Computed values

Crystal; Symmetry; System; Functional; Remark; Result
Au2Al; -; (110) film, about 10 Å thick, with Cu for the outermost Au; DFT (PBEsol); -; density of states within about 0.2 eV of the Fermi level 0.270 states/eV per atom
Ir2Pt; P-3m1, No. 164; (0001) surface plane, 6.7 Å film; hybrid DFT (HSE06); -; density of states within about 0.2 eV of the Fermi level 1.112 states/eV per atom
Y2Ni6B; -; (111) film, about 9 Å thick (on the ordered crystal's own axes), with La for the outermost Y; HSE12; -; density of states within about 0.2 eV of the Fermi level 0.381 states/eV per atom
MoReS4; Pmmn; sheet, 2 layers; DFT (LDA); -; density of states within about 0.2 eV of the Fermi level 0.499 states/eV per atom
AuCu2InSn4; P-3m1, No. 164; -; HSE03; -; density of states within about 0.2 eV of the Fermi level 0.387 states/eV per atom
MnCo5Ga4; P4/mmm, No. 123; -; hybrid DFT (HSE06); -; "density of states within about 0.2 eV of the Fermi level 0.361 states/eV per atom; spin polarisation near the Fermi level -18.89 %; largest spin moment on one atom 3.533 μB"
Ta2NiS4; P-3m1, No. 164; -; r2SCAN-L; -; "density of states within about 0.2 eV of the Fermi level 0.432 states/eV per atom; spin polarisation near the Fermi level -4.39 %; largest spin moment on one atom 0.839 μB"
PdAu2Sn6; -; (100) film, about 10 Å thick (on the ordered crystal's own axes), with In for the outermost Sn; hybrid DFT (HSE06); -; density of states within about 0.2 eV of the Fermi level 0.280 states/eV per atom
LaAgCu; -; (110) film, about 8 Å thick (on the ordered crystal's own axes), with Lu for the outermost La; hybrid DFT (HSE06); -; density of states within about 0.2 eV of the Fermi level 0.516 states/eV per atom
CaCu4Zn4; I4/m, No. 87; (100) surface plane, 8.2 Å film; hybrid DFT (HSE06); -; density of states within about 0.2 eV of the Fermi level 0.285 states/eV per atom
MgLaPd2Zn; I-4m2, No. 119; (100) surface plane, 8.0 Å film; r2SCAN+SOC; doubtful; density of states within about 0.2 eV of the Fermi level 0.503 states/eV per atom
Mg3ZnAl3Ge2; P-62m, No. 189; (10-10) surface plane, 11.7 Å film; vdW-DF-cx; doubtful; density of states within about 0.2 eV of the Fermi level 0.281 states/eV per atom
CuO2Br; -; (11-20) film, about 9 Å thick (on the ordered crystal's own axes), with Co for the outermost Cu; hybrid DFT (HSE06); -; "density of states within about 0.2 eV of the Fermi level 0.200 states/eV per atom; spin polarisation near the Fermi level 50.71 %; largest spin moment on one atom 1.748 μB"
Zr2Ni2In; Cmmm; -; BEEF-vdW; -; density of states within about 0.2 eV of the Fermi level 0.731 states/eV per atom
RuCoNi2; P-6m2, No. 187; (11-20) surface plane, 3.8 Å film; DFT (PBEsol); -; "density of states within about 0.2 eV of the Fermi level 1.732 states/eV per atom; spin polarisation near the Fermi level -50.21 %; largest spin moment on one atom 1.931 μB"
NiAuSn2; Pmmn, No. 59; -; DFT (PBEsol); -; "density of states within about 0.2 eV of the Fermi level 0.421 states/eV per atom; shear modulus (Hill average) 25.67 GPa; Young's modulus (Hill average) 70.86 GPa; Poisson's ratio (Hill average) 0.381; longitudinal speed of sound in a polycrystal 3.569 km/s; transverse speed of sound in a polycrystal 1.567 km/s"
NiAgCu4Al2; R3m, No. 160; (11-20) surface plane, 4.1 Å film; DFT (r2SCAN); doubtful; density of states within about 0.2 eV of the Fermi level 0.354 states/eV per atom
Hf2Co2Zn; Immm, No. 71; (100) surface plane, 8.0 Å film; DFT (LDA); -; density of states within about 0.2 eV of the Fermi level 0.761 states/eV per atom
Zr2MnRh; -; (110) film, about 11 Å thick, with Ni for the outermost Mn; HSE12; -; density of states within about 0.2 eV of the Fermi level 0.282 states/eV per atom
Ni2CuIn2; P-3m1; (10-10) surface, 7.1 Å film; DFT (LDA); doubtful; density of states within about 0.2 eV of the Fermi level 0.578 states/eV per atom
Cu2Sn3; R-3c, No. 167; (0001) surface plane, 10.5 Å film; HISS; -; density of states within about 0.2 eV of the Fermi level 0.369 states/eV per atom
TaPd6Cu5; Cmmm, No. 65; (010) surface plane, 11.8 Å film; DFT (r2SCAN); -; density of states within about 0.2 eV of the Fermi level 0.309 states/eV per atom
NbSi; P213; (001) surface, 7.5 Å film; DFT (r2SCAN); -; density of states within about 0.2 eV of the Fermi level 0.548 states/eV per atom
MoReS3Te; Pm, No. 6; sheet, 3 layers; r2SCAN+D3(BJ); doubtful: the cells may differ in a second way, such as a distortion that only some of them made, so their differences needn't come from the stated change; density of states within about 0.2 eV of the Fermi level 0.594 states/eV per atom
CrRh2Te4; C2/m, No. 12; -; hybrid DFT (HSE06); -; "density of states within about 0.2 eV of the Fermi level 0.221 states/eV per atom; spin polarisation near the Fermi level 77.33 %; largest spin moment on one atom 3.649 μB"
ThPt2B2C; I4/mmm, No. 139; (100) surface plane, 3.8 Å film; SOGGA; -; density of states within about 0.2 eV of the Fermi level 0.450 states/eV per atom
Y2SiS; I41/amd, No. 141; -; r2SCAN+SOC; -; density of states within about 0.2 eV of the Fermi level 0.166 states/eV per atom
PdAu3In3Sn3; P3m1, No. 156; -; DFT (r2SCAN); -; density of states within about 0.2 eV of the Fermi level 0.334 states/eV per atom
Zr6CuAs2; P-62m, No. 189; (10-10) surface plane, 12.8 Å film; r2SCAN+SOC; -; density of states within about 0.2 eV of the Fermi level 0.922 states/eV per atom
MgHfZrAg; -; (110) film, about 9 Å thick, with Au for the outermost Ag; DFT (LDA); -; density of states within about 0.2 eV of the Fermi level 0.902 states/eV per atom
PdAg4Zn5; P4/mmm; (101) surface, 6.0 Å film; mBEEF; -; density of states within about 0.2 eV of the Fermi level 0.359 states/eV per atom
Ge3C; Imm2, No. 44; (010) surface plane, 11.8 Å film; hybrid DFT (HSE06); doubtful; density of states within about 0.2 eV of the Fermi level 0.282 states/eV per atom